Calculated properties

Compound; System; Theory; Remark; Result
vapor-phase exchange reaction [Sc(N(CH₃)₂)3] + Al(CH₃)₃ → [Sc(N(CH₃)₂)2(CH₃)] + [Al(N(CH₃)₂)(CH₃)₂]; -; collision-limit rate theory on PBE0-D3(BJ)//ωB97X-D3(BJ); "not checked against measurements; no saddle was found, and the real rate may be far lower; the pair may be trapped as a complex"; "upper limit to log₁₀ k at 100 °C (high-pressure limit, k in cm³ molecule⁻¹ s⁻¹) -11.6; upper limit to log₁₀ k at 200 °C (high-pressure limit, k in cm³ molecule⁻¹ s⁻¹) -11.0; upper limit to log₁₀ k at 300 °C (high-pressure limit, k in cm³ molecule⁻¹ s⁻¹) -10.6; upper limit to log₁₀ k at 400 °C (high-pressure limit, k in cm³ molecule⁻¹ s⁻¹) -10.3"
gas-phase protonolysis of Co(acac)2 with CH₃OH, forming Co(CH₃O)(acac) and enol Hacac; Hacac: acetylacetone (enol), acac: acetylacetonate; collision-limit rate theory on PBE0-D3(BJ)//ωB97X-D3(BJ); "the same calculation in ωB97M-V missed its lab check on rates; no saddle was found, and the real rate may be far lower"; "upper limit to log₁₀ k at 100 °C (high-pressure limit, k in cm³ molecule⁻¹ s⁻¹) -23.6; upper limit to log₁₀ k at 200 °C (high-pressure limit, k in cm³ molecule⁻¹ s⁻¹) -20.1; upper limit to log₁₀ k at 300 °C (high-pressure limit, k in cm³ molecule⁻¹ s⁻¹) -17.9; upper limit to log₁₀ k at 400 °C (high-pressure limit, k in cm³ molecule⁻¹ s⁻¹) -16.3"
gas-phase ligand exchange between Co(CH₂CHCH₂)(CO)₃ and AlI₃ to form CoI(CO)₃ and Al(CH₂CHCH₂)I₂; -; collision-limit rate theory on CCSD(T)//ωB97X-D3(BJ); "not checked against measurements; no saddle was found, and the real rate may be far lower; a large T1 diagnostic; needs a change of spin, so may be far slower; another path, which needs no crossing of spins, may set the rate"; "decadic logarithm of an upper limit on the high-pressure rate constant k∞ (cm³ molecule⁻¹ s⁻¹) on the triplet potential energy surface at 100 °C -20.9; decadic logarithm of an upper limit on the high-pressure rate constant k∞ (cm³ molecule⁻¹ s⁻¹) on the triplet potential energy surface at 200 °C -17.9; decadic logarithm of an upper limit on the high-pressure rate constant k∞ (cm³ molecule⁻¹ s⁻¹) on the triplet potential energy surface at 300 °C -15.9; decadic logarithm of an upper limit on the high-pressure rate constant k∞ (cm³ molecule⁻¹ s⁻¹) on the triplet potential energy surface at 400 °C -14.5"
the gas-phase ligand exchange ScHBr2 + SiH4 → ScH2Br + SiH3Br; -; collision-limit rate theory on CCSD(T)//ωB97X-D3(BJ); "not checked against measurements; no saddle was found, and the real rate may be far lower"; "upper limit to log₁₀ k at 100 °C (high-pressure limit, k in cm³ molecule⁻¹ s⁻¹) -30.0; upper limit to log₁₀ k at 200 °C (high-pressure limit, k in cm³ molecule⁻¹ s⁻¹) -25.4; upper limit to log₁₀ k at 300 °C (high-pressure limit, k in cm³ molecule⁻¹ s⁻¹) -22.4; upper limit to log₁₀ k at 400 °C (high-pressure limit, k in cm³ molecule⁻¹ s⁻¹) -20.2"
gas-phase ligand exchange between NbH₂Cl₃ and BH₃ to form NbH₃Cl₂ and BH₂Cl; -; collision-limit rate theory on r2SCAN-D4//ωB97X-D3(BJ); "not checked against measurements; no saddle was found, and the real rate may be far lower; the pair may be trapped as a complex"; "upper limit to log₁₀ k at 100 °C (high-pressure limit, k in cm³ molecule⁻¹ s⁻¹) -14.1; upper limit to log₁₀ k at 200 °C (high-pressure limit, k in cm³ molecule⁻¹ s⁻¹) -13.0; upper limit to log₁₀ k at 300 °C (high-pressure limit, k in cm³ molecule⁻¹ s⁻¹) -12.2; upper limit to log₁₀ k at 400 °C (high-pressure limit, k in cm³ molecule⁻¹ s⁻¹) -11.7"
gas-phase formation of MoH₃Cl and HCl from MoH₂Cl₂ and H₂ by protonolysis; -; collision-limit rate theory on PW6B95-D3(BJ)//ωB97X-D3(BJ); "the same calculation in ωB97M-V missed its lab check on rates; no saddle was found, and the real rate may be far lower"; "upper limit to log₁₀ k at 100 °C (high-pressure limit, k in cm³ molecule⁻¹ s⁻¹) -28.7; upper limit to log₁₀ k at 200 °C (high-pressure limit, k in cm³ molecule⁻¹ s⁻¹) -24.4; upper limit to log₁₀ k at 300 °C (high-pressure limit, k in cm³ molecule⁻¹ s⁻¹) -21.6; upper limit to log₁₀ k at 400 °C (high-pressure limit, k in cm³ molecule⁻¹ s⁻¹) -19.7"
gas-phase ligand exchange between HfF₄ and Ga(CH₃)₃ to form Hf(CH₃)F₃ and Ga(CH₃)₂F; -; collision-limit rate theory on PBE0-D3(BJ)//ωB97X-D3(BJ); "not checked against measurements; no saddle was found, and the real rate may be far lower"; "upper limit to log₁₀ k at 100 °C (high-pressure limit, k in cm³ molecule⁻¹ s⁻¹) -19.7; upper limit to log₁₀ k at 200 °C (high-pressure limit, k in cm³ molecule⁻¹ s⁻¹) -17.2; upper limit to log₁₀ k at 300 °C (high-pressure limit, k in cm³ molecule⁻¹ s⁻¹) -15.6; upper limit to log₁₀ k at 400 °C (high-pressure limit, k in cm³ molecule⁻¹ s⁻¹) -14.5"